Calculated properties

According to transition-state theory on rev-vdW-DF2//r²SCAN+rVV10, the reaction 2 PC8H18O3* → PC8H18O2* + PC8H17O3* + HO* at a full inhibitor layer of octylphosphonic acid (bound by OctPO3H2 → PC8H18O3* + ½ H2; 5.4 per nm²) on clean Cu(111) surface (1.48 nm² cell) (remark: r2SCAN+rVV10 missed its lab check on layers' densities and losses; a lower path may exist; other bonds change too; the products may lie far above their lowest places; with estimated vibrations) has a lg(k$_{rev}$/s⁻¹), T = 250 °C of 8.9. At the transition-state theory on rev-vdW-DF2//r²SCAN+rVV10 level, the reaction [C4H9S]* + Ru(EtCp)(NC4H4) → EtCp* + [C4H9S]Ru(NC4H4) (Ru(EtCp)(NC4H4) = (ethylcyclopentadienyl)(pyrrolyl)ruthenium) at a full inhibitor layer of butanethiol (bound by BuSH → C4H9S* + ½ H2; 5.6 per nm²), less one molecule per cell, on clean TiN(100) (1.78 nm² cell, gas at 10 Pa) (remark: not checked against measurements; from a constrained structure, not a true saddle; its electronic state is in doubt; the final products' energy is unknown; the reference layer relaxed to a lower form; with estimated vibrations) shows a log10 of the net rate per site in s⁻¹ at 150 °C, for this reaction in the absence of competing ones of -50.9, a log10 of the net rate per site in s⁻¹ at 250 °C, for this reaction in the absence of competing ones of -41.4 and a log10 of the net rate per site in s⁻¹ at 350 °C, for this reaction in the absence of competing ones of -34.9. At the transition-state theory on HSE06-D3(BJ)//r²SCAN+rVV10 level, the reaction Cl* + HfCp(NMe2)3 → NMe2* + Hf(C5H5)Cl(NMe2)2 (HfCp(NMe2)3 = (cyclopentadienyl)tris(dimethylamido)hafnium) on α-cristobalite SiO2(101) with 4.9 Cl per nm² (1.63 nm² cell, gas at 10 Pa) (remark: r2SCAN+rVV10 missed its lab check on sticking probabilities; a lower path may exist) shows an Arrhenius activation energy of the surface reaction starting from the adsorbed state at 250 °C of 0.95 eV, a log10 of the forward rate constant from the adsorbed state (s⁻¹) at 250 °C of 1.3, a lg(k$_{rev}$/s⁻¹), T = 250 °C of -6.3 and a log10 γ (γ = reaction probability per collision) at 250 °C of -11.2. According to transition-state theory on optB88-vdW//r²SCAN+rVV10, the reaction C3H7O* → C3H7* + O* at a full inhibitor layer of isopropanol (bound by iPrOH → C3H7O* + ½ H2; 4.0 per nm²) on bare W(110) (1.48 nm² cell) (remark: r2SCAN+rVV10 missed its lab check on layers' densities and losses; a higher saddle may lie on the way; an unconfirmed saddle; an upper limit; its electronic state is in doubt; with estimated vibrations) has an activation energy of the forward reaction from the local Arrhenius slope at 250 °C of 0.68 eV, a common logarithm of the forward-reaction rate coefficient in s⁻¹ at 250 °C of 6.9 and a log10 of the forward rate per site in s⁻¹ at 250 °C, ignoring the reverse reaction of 6.9. At the r²SCAN+rVV10 level, MoO2Cl2 adsorbed on amorphous HfO$_{2}$ slab terminated by 6.7 F per nm² (1.19 nm² cell) (remark: not checked against measurements; includes a rearrangement of the surface; one patch of a glass that a learned potential made; the slab has a lower form) shows a molecular adsorption energy, E(surface + molecule) − E(surface) − E(molecule) of -1.50 eV. According to RPBE//r²SCAN+rVV10, the reaction Hf(MeCp)2Me(OMe) → Hf(MeCp)2(OMe)* + Me* (Hf(MeCp)2Me(OMe) = methoxo(methyl)bis(methylcyclopentadienyl)hafnium) on Ru(0001) slab carrying a complete H adlayer in the fcc hollows (1.01 nm² cell) (remark: r2SCAN+rVV10 missed its lab check on barriers; crowded by its periodic images; from a constrained structure, not a true saddle) has an activation barrier from the adsorbed state of 1.77 eV.